First-principles data

tetragonal AgIn₅Se₄S₄ (space group No. 111), at a temperature of 600 K by r²SCAN+rVV10 -> median speed (heat carriers along the worst direction) 1.4 km/s, median lifetime (heat carriers along the worst direction) 19 ps
monoclinic KNaTiO₃ (space group No. 15), at a temperature of 300 K by r2SCAN -> median speed (heat carriers along the best direction) 2.9 km/s, median lifetime (heat carriers along the best direction) 2.9 ps
monoclinic NaCu₃F₇ (space group No. 15), at a temperature of 300 K by r2SCAN -> median speed (heat carriers along the best direction) 1.8 km/s, median lifetime (heat carriers along the best direction) 1.7 ps
orthorhombic Rb₂TiP₂ (space group No. 72), at a temperature of 300 K by r²SCAN+rVV10 -> median speed (heat carriers along the worst direction) 1.4 km/s, median lifetime (heat carriers along the worst direction) 6.8 ps
tetragonal CaYbH₂Cl₂ (space group No. 99), at a temperature of 600 K by r2SCAN -> median speed (heat carriers along the best direction) 1.6 km/s, median lifetime (heat carriers along the best direction) 2.6 ps
monoclinic KSmP₂S₆ (space group No. 4), at a temperature of 600 K by r2SCAN -> median speed (heat carriers along the best direction) 1.9 km/s, median lifetime (heat carriers along the best direction) 5.8 ps
monoclinic ordered SnTe₀.₅Se₁.₅ (space group No. 6), at a temperature of 600 K by r²SCAN+rVV10 -> median speed (heat carriers along the worst direction) 1.1 km/s, median lifetime (heat carriers along the worst direction) 24 ps
CsAuSe3 (space group C2/c), at 300 K by r²SCAN+rVV10 -> median speed (heat carriers along the best direction) 0.93 km/s, median lifetime (heat carriers along the best direction) 3.7 ps